First-principles data

InGaO3 (space group R3c), biaxially strained by +1.6% in the (11-20) plane
functional: HSE06@PBE
computed bandgap: 3.13 eV
experiment: unstrained InGaO3 (β-Ga2O3 type, C2/m): band gap 3.3 eV (approximate)

ordered AlSb0.25As0.75 (space group P-43m), biaxially strained by +2.25% in the (001) plane
functional: WC
computed bandgap: 0.51 eV